DFT results

- ZrI2Cl (Ama2): optB88-vdW density of states within about 0.4 eV of the Fermi level 0.621 states/eV per atom
- Zn₅Sr (P6/mmm), Al_Zn (6-fold site), 1 of 30 replaced: PBEsol density of states within about 0.4 eV of the Fermi level 0.363 states/eV per atom